Calculated properties

an isolated pair of neutral H and Si atoms, lowest electronic state found, head-on collision, by centre-of-mass energy; scalar-relativistic MP2 (remark: not checked against measurements); closest-approach distance at 1000 eV 0.1094 Å
Mo(C2H4)(CO)3(g) dissociating to Mo(CO)3(g) and C2H4(g); PBE0-D3(BJ)//ωB97X-D3(BJ) (remark: not checked against measurements); bond cleavage energy at 0 K 1.34 eV